Simulation summary

* N solute at the Σ11 (332)/[1-10] symmetrical tilt grain boundary of bcc Mo, solute concentration at the boundary of 1 atom/0.93 nm²: DFT (PBEsol) (remark: only its sign in r2SCAN was checked against measurements) change in Griffith work of interfacial separation per solute atom (Rice-Wang, negative if embrittling), solute kept at the site where cleavage finds it 0.25 eV
* P solute at the (10-11)[1-210] symmetrical tilt grain boundary in hcp Ru, solute concentration at the boundary of 1 atom/0.66 nm²: DFT (r2SCAN) (remark: only its sign was checked against measurements) change in Griffith work of interfacial separation per solute atom (Rice-Wang, negative if embrittling), solute kept at the site where cleavage finds it -1.26 eV, solute-induced change in work of separation, without solute migration to a more stable surface site -0.31 J/m^2
* Pd at the fcc Cu Σ5 (310)[001] symmetric tilt GB, solute concentration at the boundary of 1 atom/0.81 nm²: DFT (PBEsol) (remark: only its sign in r2SCAN was checked against measurements) change in Griffith work of interfacial separation per solute atom (Rice-Wang, negative if embrittling), solute kept at the site where cleavage finds it 0.44 eV